DFT results

Formula, System, Method, Remark, Result
(0001)-oriented Ru with a (2×2) superstructure of hcp-bound O (one O per four surface Ru atoms), "tetrakis(dimethylamido)hafnium adsorbed, 1.01 nm² periodic slab model", rev-vdW-DF2//r2SCAN+rVV10, not checked against measurements; crowded by its periodic images, molecular ΔE_ads (negative for binding) -2.64 eV
reaction Ga(PH3)(g) + e⁻ → Ga⁻(g) + PH3⁺(g) + e⁻, -, ωB97M-V//ωB97X-D3(BJ), not checked against measurements; an atom's spin-orbit lowering may be too small, minimum energy thermochemically required for the reaction at 0 K 9.81 eV